First-principles data

## BaMgH₃F in #62, (210) facet
DFT-r2SCAN results
IP: 5.2 eV

## Y3TaO7 in C2221, (011) surface
DFT-r2SCAN results
IP: 6.4 eV

## CsGaTiO₄ in #33, (100) facet
DFT-r2SCAN results
IP: 5.8 eV

## stannite Cu₂HgSiTe₄ in #121, (001) facet
DFT-r2SCAN results
IP: 4.8 eV

## Sr-åkermanite (Sr2MgSi2O7) in P-421m, (101) surface
DFT-r2SCAN results
IP: 5.5 eV

## Mg₂AsN₃ in #36, (100) facet
DFT-r2SCAN results
IP: 4.5 eV

## ZnMoN₂ in #160, (112̄0) facet
DFT-r2SCAN results
IP: 5.0 eV

## Mg₂CdS₃ in #36, (110) facet
r²SCAN+rVV10 results
IP: 6.7 eV

## BiO₂ in #15, (110) facet
DFT-r2SCAN results
IP: 5.1 eV

## CsLaTe₂ in #63, (010) facet
r²SCAN+rVV10 results
IP: 3.1 eV

## InAsO₄ in #63, (112) facet
DFT-r2SCAN results
IP: 8.0 eV

## RbScAl4CTeSe5 in Cm, (010) surface
DFT-r2SCAN results
IP: 5.7 eV

## orthorhombic ZnSiN₂, (100) facet
DFT-r2SCAN results
IP: 5.6 eV

## NaY5W12O32 in P2/m, (001) surface
DFT-r2SCAN results
IP: 3.4 eV

## K₄Ba(CN₂)₂S in #139, (112) facet
DFT-r2SCAN results
IP: 3.7 eV

## K₂CeO₃ in #12, (101̄) facet
DFT-r2SCAN results
IP: 3.9 eV